DFT results

When Ir diffusion by exchange with a vacancy in NiSi (space group Pnma) (on Ni's site, paired with a vacancy of Ni, axes b < a < c) is calculated with r2SCAN, the QTAIM (Bader) net atomic charge of Ir at the saddle point is -1.85 e, the μ(Ir) at the transition state is 0 Bohr magnetons, the transition-state relaxation volume is 4.8 Å3, the closest Ir-Si contact in the saddle-point configuration is 2.27 angstrom and the closest Ir-Ni contact in the saddle-point configuration is 2.79 angstrom.
We ran r2SCAN on r2SCAN+rVV10 geometries on an Ir atom (in C10H14IrO4; bonded to 4 O, and to 2 O of the surface) of the adsorbed product of the step O-H* + Ir(acac)3 → O-Ir(acac)2* + Hacac on monoclinic HfO₂(-111) hydroxylated to 2.3 bridged and 2.3 terminal OH groups/nm² (coverage 0.76 per nm²) (remark: the product may have lower forms) and found that its ground-state partial charge on Ir from Bader analysis is 1.52 e, its Bader charge on core-ionised Ir, counting the hole's positive charge is 1.51 e and its core-hole-induced increase in the adsorbate's Bader electron count (overestimates CT) is 0.34.
We ran r2SCAN on an excess Ir atom in non-crystalline CaMgSi₂O₆ (charge +1, mean over cells) (remark: a learned potential made the glass) and found that its atoms-in-molecules charge of Ir in the pre-migration state is 0.40 e, its total magnetic moment in the initial state of migration is 0.0 Bohr magnetons, its d_min(Ir–X), X = any atom, migration initial state is 2.08 angstrom and its strain energy of the amorphous host at the initial state of the hop is 2.28 eV.
When an Ir dopant on an Al site (Ir_Al) in Ti₂AlC (space group P6₃/mmc) is calculated with r2SCAN, the q_Bader(Ir) is -2.60 e, the magnetic moment on the Ir atom is 0 Bohr magnetons, the trace of the relaxation volume tensor is -4.8 Å3, the shortest iridium-titanium distance is 2.84 angstrom and the shortest iridium-aluminum distance is 2.95 angstrom.